Crystal & Case & Theory & Remark & Result \\
\hline
surface decomposition of AlFI* to AlF* + I* on the Al termination of Al$_3$Ta(110) & - & harmonic transition-state theory on r2SCAN+rVV10//rev-vdW-DF2 & the same calculation in rev-vdW-DF2 missed its lab check on barriers; the saddle has no imaginary mode on a rigid slab & log10 of the forward rate coefficient in s⁻¹ at 200 °C 6.1; log10 of the forward rate coefficient in s⁻¹ at 300 °C 7.4; log10 of the forward rate coefficient in s⁻¹ at 400 °C 8.3; log10 k$_b$ (s⁻¹ per site, unit coverages) at 300 °C 11.6 \\
loss of one H atom from adsorbed CNH$_2$ to the Cu(111) surface, leaving CNH* and H* & - & harmonic transition-state theory on rev-vdW-DF2 & this method missed its lab check on barriers & log10 of the forward rate coefficient in s⁻¹ at 200 °C -0.8; log10 of the forward rate coefficient in s⁻¹ at 300 °C 1.6; log10 of the forward rate coefficient in s⁻¹ at 400 °C 3.4; log10 k$_b$ (s⁻¹ per site, unit coverages) at 300 °C 0.1 \\
carbon-depositing step CH$_2$C* → CH$_2$* + C* on the (110) face of tungsten & - & harmonic transition-state theory on r2SCAN+rVV10//rev-vdW-DF2 & the same calculation in rev-vdW-DF2 missed its lab check on barriers & log10 of the forward rate coefficient in s⁻¹ at 200 °C 1.5; log10 of the forward rate coefficient in s⁻¹ at 300 °C 3.6; log10 of the forward rate coefficient in s⁻¹ at 400 °C 5.0; log10 k$_b$ (s⁻¹ per site, unit coverages) at 300 °C -1.2 \\
surface decomposition of HCO* to CO* + H* on the Al termination of RuAl(100) & - & harmonic transition-state theory on RPBE//rev-vdW-DF2 & - & log10 of the forward rate coefficient in s⁻¹ at 200 °C 11.1; log10 of the forward rate coefficient in s⁻¹ at 300 °C 11.7; log10 of the forward rate coefficient in s⁻¹ at 400 °C 12.1; log10 k$_b$ (s⁻¹ per site, unit coverages) at 300 °C 10.3 \\
AlH$_3$(N(CH$_3$)$_3$)* → AlH$_2$(N(CH$_3$)$_3$)* + H* on Al/Ir-terminated IrAl(110) & - & harmonic transition-state theory on r2SCAN+rVV10//rev-vdW-DF2 & the same calculation in rev-vdW-DF2 missed its lab check on barriers; it probably has a faster way to split & log10 of the forward rate coefficient in s⁻¹ at 200 °C 11.7; log10 of the forward rate coefficient in s⁻¹ at 300 °C 12.0; log10 of the forward rate coefficient in s⁻¹ at 400 °C 12.2; reactive sticking coefficient at 300 °C (log10) 0.0 \\
reaction Ir(Cp)* → Ir* + (Cp)* on Ir(211) & - & harmonic transition-state theory on RPBE//rev-vdW-DF2 & no saddle, and the path may rise further & log10 of the forward rate coefficient in s⁻¹ at 200 °C 6.3; log10 of the forward rate coefficient in s⁻¹ at 300 °C 7.5; log10 of the forward rate coefficient in s⁻¹ at 400 °C 8.3; log10 k$_b$ (s⁻¹ per site, unit coverages) at 300 °C 8.4 \\
loss of one H atom from adsorbed SiHN(CH$_3$)$_2$ to the Mo(110) surface, leaving SiN(CH$_3$)$_2$* and H* & - & harmonic transition-state theory on r2SCAN+rVV10//rev-vdW-DF2 & the same calculation in rev-vdW-DF2 missed its lab check on barriers & log10 of the forward rate coefficient in s⁻¹ at 200 °C 13.0; log10 of the forward rate coefficient in s⁻¹ at 300 °C 13.1; log10 of the forward rate coefficient in s⁻¹ at 400 °C 13.1; log10 k$_b$ (s⁻¹ per site, unit coverages) at 300 °C 9.2 \\
reaction Ru(C2H4)Cp(CO)2* → RuCp(CO)2* + C2H4* on Ru(10-11) & - & harmonic transition-state theory on rev-vdW-DF2 & this method missed its lab check on barriers; a ligand is bound by another atom than usual; DFT didn't follow the whole path & log10 of the forward rate coefficient in s⁻¹ at 200 °C 7.5; log10 of the forward rate coefficient in s⁻¹ at 300 °C 8.4; log10 of the forward rate coefficient in s⁻¹ at 400 °C 9.0 \\
reaction Al(iPr-amd)(CH3)2* → Al(iPr-amd)(CH3)* + CH3* on Al/Co-terminated CoAl(110) & iPr-amd: N,N'-diisopropylacetamidinate & harmonic transition-state theory on RPBE//rev-vdW-DF2 & the reactant is unbound in this method, so this means little & log10 of the forward rate coefficient in s⁻¹ at 200 °C 11.4; log10 of the forward rate coefficient in s⁻¹ at 300 °C 11.6; log10 of the forward rate coefficient in s⁻¹ at 400 °C 11.8 \\
the reaction CCC* → C2* + C* on Rh(111) & - & harmonic transition-state theory on rev-vdW-DF2 & this method missed its lab check on barriers; the barrier may be too low, as DFT didn't follow the whole path & log10 of the forward rate coefficient in s⁻¹ at 200 °C 0.9; log10 of the forward rate coefficient in s⁻¹ at 300 °C 3.0; log10 of the forward rate coefficient in s⁻¹ at 400 °C 4.5; log10 k$_b$ (s⁻¹ per site, unit coverages) at 300 °C 0.9 \\
reaction Al(N(CH3)2)I2* → Al(N(CH3)2)I* + I* on Al-terminated θ-CuAl2(001) & - & harmonic transition-state theory on rev-vdW-DF2 & this method missed its lab check on barriers & log10 of the forward rate coefficient in s⁻¹ at 200 °C 11.5; log10 of the forward rate coefficient in s⁻¹ at 300 °C 11.7; log10 of the forward rate coefficient in s⁻¹ at 400 °C 11.8; log10 k$_b$ (s⁻¹ per site, unit coverages) at 300 °C 10.2; reactive sticking coefficient at 300 °C (log10) 0.0 \\
conversion of Ti(CH$_3$CH(CH$_2$)CH$_3$)Cl$_3$* to TiCl$_3$* plus CH$_3$CH(CH$_2$)CH$_3$* on the Al$_3$Ti(110) slab terminated by aluminum & - & harmonic transition-state theory on r2SCAN+rVV10//rev-vdW-DF2 & the same calculation in rev-vdW-DF2 missed its lab check on barriers & log10 of the forward rate coefficient in s⁻¹ at 200 °C 8.9; log10 of the forward rate coefficient in s⁻¹ at 300 °C 9.7; log10 of the forward rate coefficient in s⁻¹ at 400 °C 10.4 \\
the reaction SiI2OH* → SiIOH* + I* on Ru/Si-terminated CsCl-type RuSi(110) & - & harmonic transition-state theory on optB88-vdW//rev-vdW-DF2 & the same calculation in rev-vdW-DF2 missed its lab check on barriers & log10 of the forward rate coefficient in s⁻¹ at 200 °C 10.5; log10 of the forward rate coefficient in s⁻¹ at 300 °C 10.8; log10 of the forward rate coefficient in s⁻¹ at 400 °C 11.0; log10 k$_b$ (s⁻¹ per site, unit coverages) at 300 °C 11.4 \\
reaction of adsorbed Al(CH3CH(CH2)CH3)2 with adsorbed RhCl(PF3)2 to give adsorbed Al(CH3CH(CH2)CH3)2Cl and Rh(PF3)2 on the Al/Rh-terminated (110) surface of RhAl & - & harmonic transition-state theory on RPBE//rev-vdW-DF2 & no saddle, as the path falls straight to the products & base-10 logarithm of the per-site forward rate constant in s⁻¹ at 200 °C and unit coverages 12.0; base-10 logarithm of the per-site forward rate constant in s⁻¹ at 300 °C and unit coverages 12.2; base-10 logarithm of the per-site forward rate constant in s⁻¹ at 400 °C and unit coverages 12.3 \\
*Al(N(CH$_3$)$_2$)(acac) → *Al(acac) + *N(CH$_3$)$_2$ over Al$_3$Sc(111) (Al/Sc termination, acac = acetylacetonate) & acac: acetylacetonate & harmonic transition-state theory on RPBE//rev-vdW-DF2 & - & log10 of the forward rate coefficient in s⁻¹ at 200 °C 3.0; log10 of the forward rate coefficient in s⁻¹ at 300 °C 4.7; log10 of the forward rate coefficient in s⁻¹ at 400 °C 5.9; log10 k$_b$ (s⁻¹ per site, unit coverages) at 300 °C 6.1 \\
reaction Mo(N(CH3)2)2N* + H* → Mo(N(CH3)2)N* + HN(CH3)2* on Mo/N-terminated β-Mo2N(001) & - & harmonic transition-state theory on optB88-vdW//rev-vdW-DF2 & the same calculation in rev-vdW-DF2 missed its lab check on barriers; the saddle is only one stage's, and another may be higher; DFT didn't follow the whole path & base-10 logarithm of the per-site forward rate constant in s⁻¹ at 200 °C and unit coverages -3.6; base-10 logarithm of the per-site forward rate constant in s⁻¹ at 300 °C and unit coverages -0.7; base-10 logarithm of the per-site forward rate constant in s⁻¹ at 400 °C and unit coverages 1.4; log10 k$_b$ (s⁻¹ per site, unit coverages) at 300 °C 6.3 \\
the reaction Ta(CH3)2Cl* → Ta(CH3)2* + Cl* on Si-terminated TaSi2(10-12) & - & harmonic transition-state theory on RPBE//rev-vdW-DF2 & the surface itself rearranges & log10 of the forward rate coefficient in s⁻¹ at 200 °C 7.8; log10 of the forward rate coefficient in s⁻¹ at 300 °C 8.8; log10 of the forward rate coefficient in s⁻¹ at 400 °C 9.5 \\
the reaction NH2* + O* → NH* + OH* on Si-terminated NiSi2(111) & - & harmonic transition-state theory on rev-vdW-DF2 & this method missed its lab check on barriers & base-10 logarithm of the per-site forward rate constant in s⁻¹ at 200 °C and unit coverages 9.7; base-10 logarithm of the per-site forward rate constant in s⁻¹ at 300 °C and unit coverages 9.9; base-10 logarithm of the per-site forward rate constant in s⁻¹ at 400 °C and unit coverages 10.1; log10 k$_b$ (s⁻¹ per site, unit coverages) at 300 °C 11.5 \\
reaction SiF* → F* + Si* on Si-terminated C54-TiSi2(111) precovered with 8.8 Si per nm² & 1.36 nm² cell & harmonic transition-state theory on rev-vdW-DF2 & this method missed its lab check on clean surfaces' barriers & log10 of the forward rate coefficient in s⁻¹ at 200 °C 2.1; log10 of the forward rate coefficient in s⁻¹ at 300 °C 4.0; log10 of the forward rate coefficient in s⁻¹ at 400 °C 5.3; log10 k$_b$ (s⁻¹ per site, unit coverages) at 300 °C 4.7 \\
surface decomposition of CH$_3$C(CH$_3$)NH* to CH$_3$C(CH$_3$)N* + H* on the Si termination of Mo$_3$Si(110) & - & harmonic transition-state theory on r2SCAN+rVV10//rev-vdW-DF2 & the same calculation in rev-vdW-DF2 missed its lab check on barriers & log10 of the forward rate coefficient in s⁻¹ at 200 °C 4.1; log10 of the forward rate coefficient in s⁻¹ at 300 °C 6.0; log10 of the forward rate coefficient in s⁻¹ at 400 °C 7.4; log10 k$_b$ (s⁻¹ per site, unit coverages) at 300 °C 3.2; reactive sticking coefficient at 300 °C (log10) -0.7 \\
NiO(CH$_2$CHCH$_2$)* → NiO* + CH$_2$CHCH$_2$* on Ni(111) & - & harmonic transition-state theory on optB88-vdW//rev-vdW-DF2 & the same calculation in rev-vdW-DF2 missed its lab check on barriers & log10 of the forward rate coefficient in s⁻¹ at 200 °C 6.1; log10 of the forward rate coefficient in s⁻¹ at 300 °C 7.4; log10 of the forward rate coefficient in s⁻¹ at 400 °C 8.3; log10 k$_b$ (s⁻¹ per site, unit coverages) at 300 °C 11.4 \\
the reaction SiF* → F* + Si* on Mo/Si-terminated tetragonal MoSi2(110) & - & harmonic transition-state theory on rev-vdW-DF2 & this method missed its lab check on barriers & log10 of the forward rate coefficient in s⁻¹ at 200 °C 4.9; log10 of the forward rate coefficient in s⁻¹ at 300 °C 6.2; log10 of the forward rate coefficient in s⁻¹ at 400 °C 7.1; log10 k$_b$ (s⁻¹ per site, unit coverages) at 300 °C 7.4 \\
surface reaction Al(N(CH$_3$)$_2$)2(Me-amd)(ads) → Al(N(CH$_3$)$_2$)2(ads) + Me-amd(ads) on NiAl(110) with Al/Ni termination & Me-amd: N,N'-dimethylacetamidinate & harmonic transition-state theory on rev-vdW-DF2 & this method missed its lab check on barriers; the saddle is mainly another motion than the bond's breaking & log10 of the forward rate coefficient in s⁻¹ at 200 °C 8.4; log10 of the forward rate coefficient in s⁻¹ at 300 °C 9.4; log10 of the forward rate coefficient in s⁻¹ at 400 °C 10.1; log10 k$_b$ (s⁻¹ per site, unit coverages) at 300 °C 7.6; reactive sticking coefficient at 300 °C (log10) 0.0 \\